First-principles data

When bismuth substituting for selenium (BiSe) (site 1 of 2) in Pb7S2Se3Te2 [P-1] (1 in every 6 substituted) is calculated with rev-vdW-DF2, the calculated widest DOS gap near the Fermi level E_F is 0.357 eV and the calculated gap between the highest occupied and lowest unoccupied levels is 0.000 eV.
When a neutral Zn-on-Cd antisite (site 1 of 3) in Cd3Zn3STe5 [P1] (24-atom cell) is calculated with DFT-HSE06, the calculated widest DOS gap near the Fermi level E_F is 1.497 eV and the calculated gap between the highest occupied and lowest unoccupied levels is 1.497 eV.
We ran DFT-HSE06 on a neutral vacancy on the bromine sublattice (VBr) (site 4 of 4) in ferroelectric α-potassium tetrabromozincate (28-atom simulation cell) and found that its calculated widest DOS gap near the Fermi level E_F is 2.623 eV, its calculated gap between the highest occupied and lowest unoccupied levels is 1.524 eV, its net magnetic moment of the simulation cell (spin only) is 1 Bohr magnetons and its largest atomic spin magnetic moment is 0.255 Bohr magnetons.
When neutral sulfur on the antimony site (SSb) in Ag2SbBS4 [Pmn2_1] (32-atom simulation cell) is calculated with DFT-PBEsol, the calculated widest DOS gap near the Fermi level E_F is 0.858 eV and the calculated gap between the highest occupied and lowest unoccupied levels is 0.000 eV.
We ran DFT-HSE06 on strontium substituting for calcium (SrCa) in calcium pyrotantalate (Ca2Ta2O7) [Fd-3m] (1 in every 8 substituted) and found that its calculated widest DOS gap near the Fermi level E_F is 3.546 eV and its calculated gap between the highest occupied and lowest unoccupied levels is 3.546 eV.
When tin substituting for gallium (SnGa) (next to 3 As and 1 Sb) in Ga5Al2As3Sb4 [Imm2] (1 in every 10 substituted) is calculated with DFT-HSE06, the calculated widest DOS gap near the Fermi level E_F is 0.324 eV and the calculated gap between the highest occupied and lowest unoccupied levels is 0.000 eV.
We ran DFT-HSE06 on titanium substituting for nickel (TiNi) in barium nickelate (BaNiO3) [P6_3mc] (1 in every 6 substituted) and found that its calculated widest DOS gap near the Fermi level E_F is 3.137 eV and its calculated gap between the highest occupied and lowest unoccupied levels is 3.137 eV.
We ran TM on copper substituting for beryllium (CuBe) (site 1 of 2) in Be2SnSiP4 [I-4] (1 in every 10 substituted) and found that its calculated widest DOS gap near the Fermi level E_F is 0.822 eV and its calculated gap between the highest occupied and lowest unoccupied levels is 0.000 eV.
When indium substituting for mercury (InHg) in HgGa2S2Se2 [C2] (1 in every 5 substituted) is calculated with BEEF-vdW, the calculated widest DOS gap near the Fermi level E_F is 1.246 eV and the calculated gap between the highest occupied and lowest unoccupied levels is 0.000 eV.
We ran DFT-r2SCAN on Mg substituting for Bi in Li2YBiTe4 [P2/m] (1 in 4) and found that its calculated widest DOS gap near the Fermi level E_F is 1.852 eV and its calculated gap between the highest occupied and lowest unoccupied levels is 0.000 eV.
When bismuth substituting for zirconium (BiZr) (next to 2 S and 4 Se) in HfZr3S3Se5 [Cm] (1 in every 6 substituted) is calculated with r²SCANh (remark: doubtful: the moment doesn't fit the electron count, so bands are partly filled on this k-mesh), the calculated widest DOS gap near the Fermi level E_F is 0.885 eV, the calculated gap between the highest occupied and lowest unoccupied levels is 0.000 eV, the net magnetic moment of the simulation cell (spin only) is 0.503 Bohr magnetons and the largest atomic spin magnetic moment is 0.062 Bohr magnetons.
When a neutral vacancy on the bismuth sublattice (VBi) (site 1 of 2) in barium bismuthate (BaBiO3) [R3] (30-atom simulation cell) is calculated with DFT-r2SCAN (remark: doubtful: the moment doesn't fit the electron count, so bands are partly filled on this k-mesh), the calculated widest DOS gap near the Fermi level E_F is 0.423 eV and the calculated gap between the highest occupied and lowest unoccupied levels is 0.000 eV.